Calculated properties

[AM05] BaPbPBr [Pmm2]: mean atomic volume = 44.4 Å3/atom